Formula; Space group; System; Theory; Density of electronic states g(E) within roughly 0.2 eV on either side of the Fermi level [states/eV per atom]; Average vF [10⁵ m/s]
Ti2N; R-3m, No. 166; in the Hf2N lattice; OFR2; 0.953; 2.593